{"formula": "amorphous Si3N4", "case": "one Ne atom, at one cell's bottleneck, in a ring of 5 Si and 5 N atoms, centred 2.01 Å from the nearest atom of the undisturbed glass, closest contact Ne to N 2.23 Å, at the transition state", "xc": "r2SCAN+rVV10", "remark": "a learned potential made the glass", "harmonic wavenumber of the guest with the glass held still (highest mode) [cm-1]": 490, "harmonic wavenumber of the guest with the glass held still (2nd highest mode) [cm-1]": 340}
{"formula": "zinc-blende gallium arsenide", "sg": "No. 216", "case": "hydrogen-boron pair (Hᵢ–B_Ga), charge +1, atom: Ga with 1 H at 1.92 Å and 3 As at 2.39 to 2.40 Å, 1.9 Å from the defect", "xc": "HSE06 ΔSCF on r2SCAN geometries", "remark": "such values missed their lab check, which had only other elements; one k-point can split like atoms by about 0.3 eV", "core-level Ga 2p binding-energy shift (relative to the perfect crystal) [eV]": 0.79}
{"formula": "nitrogen-containing SiO₂ on the (001) surface of silicon", "case": "N atom (bonded to 3 Si at 1.74 to 1.79 Å; 3.2 Å from the defect's centre; 2.1 Å into the amorphous SiO2 from the interface) at a Si dangling bond (backed by three Si, a centre of the Pb family) (charge -1; 1.0 Å into the Si from the interface) in a stack", "xc": "r2SCAN ΔSCF on HSE06 geometries", "remark": "atoms' shifts narrowly missed their lab check; one small model of the interface", "core-level N 1s binding energy (from the valence band maximum of Si, calibrated to one measured line) [eV]": 397.25}
{"formula": "α-cristobalite SiO₂ (101) with silanol number α_OH = 4.9 nm⁻² (single silanols)", "case": "C atom (in C4H11HfO3; bonded to 2 H, O and C; one of 2 alike) of the adsorbed product of the step O-Hf(OEt)3* + H2O → O-Hf(OH)(OEt)2* + EtOH (earlier: Hf(OEt)4 monomer binds at O-H and loses OEt as EtOH), at a coverage of 0.61/nm²", "xc": "HSE06 ΔSCF on r2SCAN+rVV10 geometries", "remark": "not checked against measurements; the product may have lower forms", "core-level C 1s binding-energy shift (relative to C bonded to 2 H, O and C in gaseous Hf(OEt)4) [eV]": -0.05}
{"formula": "a-InGaZnO (In:Ga:Zn = 10:1:1)", "case": "O atom (bonded to 3 In and 1 Zn; 3.99 Å from the defect) at an O vacancy holding two H (charge +2; as one H on metal and a hydroxyl; the missing O was bonded to 3 In and 1 Zn; nearest metals In at 1.9 Å, In at 2.3 Å, Zn at 2.6 Å, In at 2.8 Å and In at 3.4 Å)", "xc": "r2SCAN meta-GGA", "remark": "not checked against measurements; a learned potential made the glass; without the cell's charged background, about 0.2 eV higher per unit of positive charge; with the core hole its sign may differ", "initial-state O 1s binding-energy shift (relative to its element's mean in the defect-free film) [eV]": 0.50, "initial-state O 1s binding-energy shift (relative to the same atom without the defect) [eV]": 0.33}
{"formula": "pseudomorphic molybdenum on palladium (100)", "case": "3 monolayers", "xc": "r2SCAN+rVV10", "remark": "the slab's magnetism may be an artefact", "work function [eV]": 4.55, "shortest distance from the first layer to substrate Pd [Å]": 2.71, "Bader charge per atom of the first layer [e]": 0.36, "magnitude of the top layer's Hirshfeld spin moment per atom [μB]": 0.01, "top layer's d-band centre relative to the Fermi level [eV]": -0.17}
{"formula": "amorphous In-Ga-O with In:Ga = 1:2", "case": "Ga atom (bonded to 6 O; to 5 O without the defect; 3.19 Å from the defect) at interstitial H (charge -1; as a hydroxyl; nearest metals Ga at 2.3 Å, Ga at 2.5 Å, In at 2.7 Å, Ga at 2.9 Å and In at 3.1 Å)", "xc": "HSE06 on r2SCAN geometries", "remark": "such values missed their lab check; a learned potential made the glass; metals trap two of the electrons, and in HSE06 such forms are almost never as stable as charge +1", "quadrupole coupling C_Q of ⁷¹Ga [MHz]": 16.3}
{"formula": "reaction Ru(chd)(CO)3* → Ru(cyclo[CH2CHCHCHCHCH])(CO)3* + H* on Ru(10-15)", "case": "chd: 1,3-cyclohexadiene", "xc": "optB88-vdW//rev-vdW-DF2", "remark": "the same calculation in rev-vdW-DF2 missed its lab check; the barrier may be far too high, as the path may not begin at the reactant's lowest pose; it probably has a faster way to split", "activation barrier from the adsorbed reactant [eV]": 0.89, "energy of the transition state relative to the gas-phase reactant [eV]": -2.91}